DFT results

[r2SCAN] monoclinic CuMnO(SO4) (C2/m, #12): density = 3.72 g/cm³, energy above competing phases = 50 meV/atom, cohesive energy = 4.47 eV/atom
[r2SCAN] rhombohedral YOCl: density = 3.90 g/cm³, energy above competing phases = -101 meV/atom, cohesive energy = 6.19 eV/atom
[PBE] InBr3 (C2/m): density = 3.89 g/cm³, energy above competing phases = -239 meV/atom, cohesive energy = 2.46 eV/atom; vs experimental value: InBr3 (monoclinic, C2/m): density 4.74 g/cm³
[PBE] SiO2 (P-62c): density = 1.67 g/cm³, energy above competing phases = 25 meV/atom, cohesive energy = 6.36 eV/atom; vs experimental value: SiO2 (hexagonal): density 2650 kg/m³, or 2.65 g/cm³ (298 K); SiO2 (phase not stated): cohesive energy 1864.9 kJ/mol (enthalpy of atomisation at 298 K)